DFT results

| crystal | space group | system | theory | remark | result |
|---|---|---|---|---|---|
| amorphous In-Zn mixed oxide with a molar In-to-Zn ratio of 1:3 | - | O atom (neighbours Zn at 2.06 Å (which has 3 O), In at 2.12 Å (5 O), In at 2.17 Å (5 O), In at 2.33 Å (6 O); 2.72 Å from the defect) at an O vacancy (charge 0; the missing O was bonded to 1 In and 3 Zn; nearest metals Zn at 1.6 Å, Zn at 1.8 Å, Zn at 1.8 Å, In at 2.6 Å and Zn at 3.1 Å), broadening of 1 eV, energy axis shifted so the ZnO peak matches experiment | LAK with a full core hole on r²SCAN geometries | not checked against measurements; a learned potential made the glass | oxygen K-edge photoabsorption cross section at peak 1 of 3 1.14 Mb; O K-edge XAS peak cross-section (peak 2 of 3) 0.52 Mb; oxygen K-edge X-ray absorption cross section at peak 3 of 3 0.64 Mb |
| tetragonal P42/nmc phase of ZrO2 with La on 6.25% of the cation sublattice, 1.56% of O sites vacant for charge compensation and a further 3.12% vacant without compensation | - | fully relaxed, single Zr30La2O61 SQS | HSE06 on r²SCAN+rVV10 geometries | not checked against measurements | HOMO energy relative to the polar Pca2_1 phase, anion-aligned -0.47 eV; lowest unoccupied level relative to that of the polar Pca21 phase, aligned at the anions 0.34 eV |
| reaction IrCp(CO)2(g) + 11/4 O3(g) → Ir(s) + 3/4 CpH(g) + 5/4 CO2(g) + 2 CO(g) + 11/4 O2(g) + 1/4 H2O(g) | - | - | ωB97M(2) with measured sublimation enthalpies | the same calculation in ωB97M-V missed its lab check | ΔH_298K for the reaction -9.50 eV |
| monoclinic HfO2 | P21/c | C on O's site next to Zr on Hf's site, charge -1, spin 1/2, on the O site with 4 Hf at a mean 2.20 Å, about C1 symmetry, nucleus: Hf with 6 O at 2.08 to 2.24 Å and 1 C at 2.21 Å, 2.21 Å from the atom with the most spin | r²SCAN on HSE06 geometries | this charge is never the stable one | ∫(ρ↑ − ρ↓) dV over the atom's Voronoi cell -0.004 electrons |